Simulation summary

one Y atom on free-standing graphene with a 555-777 divacancy, at the relaxed adatom position by r2SCAN+rVV10 (remark: an electronic state is unsure; the spin state depends on the k-mesh) -> atomic moment of yttrium by Hirshfeld analysis 0.47 Bohr magnetons, total magnetic moment 0 Bohr magnetons